Simulation summary

CsKSiF$_2$Br$_2$Cl$_2$ in F222
functional: HSE06
calculated VBM–CBM gap: 5.19 eV

CuMnNiGeO6 in R3
functional: HSE06
remark: not the ground state
calculated VBM–CBM gap: 0.00 eV

MgBeZn$_2$Te$_4$ in Pm
functional: vdW-DF3-opt1
calculated VBM–CBM gap: 1.78 eV

ordered Mg$_{0.5}$Cd$_{0.5}$O in Pmmn, (010) face, 9.0 Å film
functional: HSE06
calculated VBM–CBM gap: 2.75 eV

Hf2ZrS4Se2 in C2, sheet, 1 layer
functional: HSEsol
calculated VBM–CBM gap: 1.66 eV

Y2Sc2AlN5 in C2/m, (100) surface, 4.7 Å film
functional: r²SCAN+SOC
calculated VBM–CBM gap: 0.00 eV

ordered BaSi$_{0.75}$Ge$_{2.25}$ in Cm
functional: HSE12s
calculated VBM–CBM gap: 0.00 eV

TiCo$_5$ in Cmmm, (100) face, 5.2 Å film
functional: BEEF-vdW
remark: doubtful
calculated VBM–CBM gap: 0.00 eV

Ba$_9$In$_4$ in I4/m
functional: HISS
calculated VBM–CBM gap: 0.00 eV

AuTe2Br in P1, No. 1
functional: HSE06+D3(BJ)
calculated VBM–CBM gap: 0.00 eV

ZrTi$_6$Sb$_6$ in P6/mmm
functional: r2SCAN
calculated VBM–CBM gap: 0.00 eV

Ca$_2$Au$_2$PSb in P3m1, (11$\bar{2}$0) face, 6.7 Å film
functional: rev-vdW-DF2
calculated VBM–CBM gap: 0.99 eV

BeZn2CdSeTe3 in Cm
functional: HISS
calculated VBM–CBM gap: 2.18 eV

Sr$_2$CdPAs in Cmc2$_1$
functional: HSE06
calculated VBM–CBM gap: 1.35 eV

Zr5TiPd10 in I4mm
functional: HSE06
calculated VBM–CBM gap: 0.00 eV

ScAsSe in Pnma, (001) surface, 18.1 Å film
functional: HSE06
calculated VBM–CBM gap: 0.56 eV